According to transition-state theory with Eckart tunneling on ωB97M-V//ωB97X-D3(BJ), the gas-phase reaction WCl<sub>6</sub> + HCOOH → W(HCOO)Cl<sub>5</sub> + HCl (remark: this method missed its lab check on rates; part of the path wasn't followed, so the barrier may be higher) has a high-pressure-limit log₁₀(reaction efficiency per collision) at 100 °C of -16.7, a high-pressure-limit log₁₀(reaction efficiency per collision) at 200 °C of -14.2, a high-pressure-limit log₁₀(reaction efficiency per collision) at 300 °C of -12.5 and a high-pressure-limit log₁₀(reaction efficiency per collision) at 400 °C of -11.3.
According to PBEsol on HSE06 geometries, a hafnium–oxygen divacancy (V<sub>Hf</sub>–V<sub>O</sub>) in orthorhombic HfO<sub>2</sub> (space group Pca2<sub>1</sub>) (charge -3, spin 1/2, on the O site with 3 Hf at a mean 2.10 Å, about C1 symmetry, nucleus: Hf with 7 O at 2.04 to 2.27 Å, 3.52 Å from the atom with the most spin) (remark: the electron may be partly the host's own) has an atomic spin population (Voronoi partitioning) of 0.014 electrons.